compound	case	theory	remark	log10 of the equilibrium fractional coverage by the intact molecule, ignoring reactions (250 °C)
methylated amorphous SiO2 (a model of SiOCH), with 2.8 Si-CH3 and 1.4 OH per nm², carrying the product of O-H* + Mo(MeCp)(CO)2(NO) → O-Mo(CO)2(NO)* + MeCpH	H2 adsorbed, 1.45 nm² cell, gas at 10 Pa	transition-state theory on rev-vdW-DF2//r2SCAN+rVV10	not checked against measurements; one patch of a glass that a learned potential made; the slab may have a lower form	-10.0